Within r2SCAN+U, Cu13Mg6Co4Sb3O26 in R3 is found to have an abs(P(EF)) of 98 %.